Simulation summary

## carbon interstitial (C_i) in the vicinity of the SiO2–4H-SiC(1-100) interface, interface 2, 0.6 Å into a-SiO2, charge +2: bonded to 1 O + 1 Si, charge -2: bonded to 3 Si
DFT-r2SCAN results
remark: one site in one model; shallow levels aren't counted; includes a wider rearrangement of the stack
lowest-formation-energy charge state with the Fermi level at the valence band edge of 4H-SiC: 1 e
equilibrium defect charge with EF aligned to the bottom of the conduction band of 4H-SiC: -1 e